Task: estimate the DD-PBE0 on HSE06 geometries result for substitutional sulfur on the oxygen site (S(O)) in monoclinic hafnium oxide (space group P2₁/c, #14) (charge +3, spin 1/2, on the O site with 3 Hf at a mean 2.08 Å, about C1 symmetry, nucleus: Hf with 7 O at 2.09 to 2.25 Å and 1 S at 2.61 Å, 2.61 Å from the atom with the most spin) (remark: this charge is never the stable one; the isotropic part lacks core polarization).
Answer: Hf-177 isotropic HFCC -9.67 MHz and axial hyperfine constant b of hafnium-177 with A∥ = a + 2b 0.59 MHz